DFT results

formula; symmetry; case; method; remark; top zone-centre optical mode [cm⁻¹]
CsMg2Cd2As3; P4mm; -; GGA-PBEsol; without LO-TO splitting; 294
ordered Ge0.75Si0.25O2; Pmmm, no. 47; -; r2SCAN meta-GGA; without LO-TO splitting; 894
TaMoTiSe6; P3m1, no. 156; -; rVV10; without LO-TO splitting; 309
AlGa4InSb6; P3m1, no. 156; [11-20] axis strained uniaxially by -3%; GGA-PBEsol; without LO-TO splitting; 321